Simulation summary

Within r2SCAN+rVV10, GdIBr (P63mc) is found to have a ΔEf of -1.74 eV atom⁻¹.

Within r2SCAN+rVV10, xenon(II) bromide (Imma) is found to have a ΔEf of -0.04 eV atom⁻¹.

MgPdInSb3 (P4/nmm) was studied in r2SCAN+rVV10, where its ΔEf equals -0.19 eV atom⁻¹.

Within r2SCAN, NbGa2O5 (P1) is found to have a ΔEf of -2.34 eV atom⁻¹.

Sn2GeO6 (P21/c) was studied in r2SCAN+rVV10, where its ΔEf equals -1.91 eV atom⁻¹.

MnYGeO5 (C2/c) was studied in r2SCAN, where its ΔEf equals -2.58 eV atom⁻¹.

Within r2SCAN+rVV10, SnBi2Te5 (C2) is found to have a ΔEf of -0.23 eV atom⁻¹.

Within r2SCAN+rVV10, RuIrSe4 (Pmn21) is found to have a ΔEf of -0.46 eV atom⁻¹.

Cd4O3Te (P-43m) was studied in r2SCAN, where its ΔEf equals -0.86 eV atom⁻¹.

Within r2SCAN+rVV10, Re2LaAs5 (P-1) (non-spin-polarized) is found to have a ΔEf of -0.46 eV atom⁻¹.

Y7B3 (Pmmm) was studied in r2SCAN, where its ΔEf equals -0.23 eV atom⁻¹.

Within r2SCAN, Mo2Cu2O5 (P21/c) is found to have a ΔEf of -1.56 eV atom⁻¹.

Within r2SCAN, FeCaN2 (Fdd2) is found to have a ΔEf of -0.56 eV atom⁻¹.

Experimentally, MgFe2O4 (Fd-3m) has a formation enthalpy of -341.4 kcal/mol (298 K). Within r2SCAN+U, magnesium ferrite (Fd-3m) is found to have a ΔEf of -2.07 eV atom⁻¹.

RuGaSb2 (Cmce) (no spin) was studied in r2SCAN+rVV10, where its ΔEf equals -0.11 eV atom⁻¹.

AuFeSi2 (P21) was studied in r2SCAN, where its ΔEf equals -0.15 eV atom⁻¹.

FeRe2B (P63/mmc) was studied in r2SCAN, where its ΔEf equals -0.02 eV atom⁻¹.

Within r2SCAN+rVV10, CuTiO5Te (P-1) is found to have a ΔEf of -1.78 eV atom⁻¹.

Within r2SCAN, Ga2Zn2O5 (P-1) is found to have a ΔEf of -1.87 eV atom⁻¹.

Within r2SCAN+rVV10, AuSn2SiAs3 (P1) is found to have a ΔEf of -0.07 eV atom⁻¹.

In experiments on In2S3 (I41/amd), the formation enthalpy is -355.6 kJ/mol (298 K). beta-indium sulphide was studied in r2SCAN, where its ΔEf equals -0.77 eV atom⁻¹.

Ti2TaC2 (R-3m) was studied in r2SCAN, where its ΔEf equals -0.81 eV atom⁻¹.

Within r2SCAN+rVV10, Pt2CoTe4 (P-3m1) is found to have a ΔEf of -0.32 eV atom⁻¹.

TiSe2 (P-31m) was studied in r2SCAN+rVV10, where its ΔEf equals -1.16 eV atom⁻¹.